* the reaction WO(OH)Cl2* → WOCl2* + OH* on W(110): harmonic transition-state theory on RPBE//rev-vdW-DF2 (remark: further bonds break past the saddle) log₁₀ of the forward rate constant k_f (s⁻¹) at 200 °C 2.0, log₁₀ of the forward rate constant k_f (s⁻¹) at 300 °C 3.8, log₁₀ of the forward rate constant k_f (s⁻¹) at 400 °C 5.0, log10 of the reverse reaction rate per site in s⁻¹ at unit coverages and 300 °C 3.9
* an adlayer of NH2 on Rh(111), 1.01 nm² cell: RPBE//rev-vdW-DF2 (remark: a forced packing, past saturation) average formation energy per adsorbate with respect to NH₃ and H₂ gases, 15.9 adsorbates/nm² 1.69 eV
* diamond cubic Si, antimony–nitrogen complex (Sb_Si–Nᵢ), total spin moment of 1 μB in the +1 charge state and 0 μB in the 0 charge state: HISS (remark: this method missed its lab check) (+/0) thermodynamic transition level above the valence band edge 0.60 eV, (+/0) thermodynamic transition level below the conduction band edge 0.82 eV
* interstitial H in amorphous In-Ga-Zn oxide (In:Ga:Zn = 2:2:1), mean over sites, Fermi level at the conduction band minimum, against ½H2: HISS (remark: a learned potential made the glass; not checked against measurements; some of its traps are shallow in r2SCAN, and may ionise in a larger cell) energy of formation for charge state -1 0.39 eV